Calculated properties

When willemite-II Si3N4 (I-43d) (+2.4% uniaxial strain along [111], other dimensions held) is calculated with MACE-MPA-0 (machine-learned potential), the energy relative to the unstrained structure is 9.114 meV atom⁻¹ and the uniaxial normal stress (compression negative) is 12.19 GPa.